Simulation summary

Q: What does r²SCAN give for the (0001) surface of C40 NbSi2 (P6222) (10.9 Å film) (remark: doubtful: it includes the strain energy of another functional's geometry)?
A: The surface energy per unit area is 2.37 J m-2.

Q: What does MACE-MPA-0 (machine-learned potential) give for YInGa4Sc2N8 (I-4m2, tetragonal)?
A: The ΔHf is -0.75 eV per atom.

Q: What does r²SCAN give for the neutral Zr vacancy (site 3 of 3) in Zr2TiN3 (P2/m, monoclinic) (24-atom cell)?
A: The average outward relaxation of the first-neighbor shell around the defect is 0.073 angstrom and the largest host-atom relaxation distance is 0.156 angstrom.

Task: estimate the DFT-LDA result for the (11-20) surface of GaAlNAs (P3m1) (3.5 Å film).
Answer: electron affinity χ 3.30 eV

Task: estimate the PW91 result for Mo2GaC MAX phase (P63/mmc, hexagonal).
Answer: D(E) averaged from about 0.4 eV below to about 0.4 eV above EF 0.594 states/eV per atom

Task: estimate the GGA-PBEsol result for Zr substituting for Hf in HfTi2N3 (P-3m1) (25% Zr) (remark: doubtful: the k-mesh, or the interpolation on it, may be too coarse).
Answer: D(E) averaged from about 0.4 eV below to about 0.4 eV above EF 0.382 states/eV per atom

Q: What does SevenNet-0 (machine-learned potential) give for a neutral Si-on-Ni antisite defect in RuNiSi4 (P4/mmm, tetragonal) (24-atom cell, from the pure elements)?
A: The ΔEf is 1.72 eV.

Task: estimate the GGA-PBE result for Ru3Ni (Cmc21, orthorhombic).
Answer: average volume per atom 13.1 A^3/atom

Task: estimate the GGA-PBEsol result for a neutral Fe-on-B antisite defect in diiron boride (I4/mcm, tetragonal) (24-atom cell).
Answer: D(E) averaged from about 0.4 eV below to about 0.4 eV above EF 0.996 states/eV per atom, degree of spin polarisation around EF 1.88 %, net spin magnetisation per cell 23.28 Bohr magnetons and maximum spin magnetic moment on a single atom 1.556 Bohr magnetons

Q: What does r²SCAN give for a (110)-oriented film of boron phosphide (about 10 Å thick, with Sb for the outermost P)?
A: The D(E) averaged from about 0.2 eV below to about 0.2 eV above EF is 0.142 states/eV per atom.

Q: What does GGA-PBEsol give for an Ir substitutional on Pt in PtCuAl2 (P4/mmm, tetragonal) (12.5% Ir)?
A: The a-axis lattice constant is 4.073 angstrom, the c lattice constant is 3.284 angstrom, the ⟨d⟩ from the doped site to its 12 NNs is 2.692 angstrom and the ΔV/V (per-atom volumes) is -0.345 %.

Q: What does rev-vdW-DF2 give for an As substitutional on S (site 3 of 3) in TaMoS3Se (P3m1, trigonal) (16.7% As)?
A: The a-axis lattice constant is 3.237 angstrom, the c lattice constant is 12.79 angstrom, the ⟨d⟩ from the doped site to its 3 NNs is 2.803 angstrom and the ΔV/V (per-atom volumes) is 0.478 %.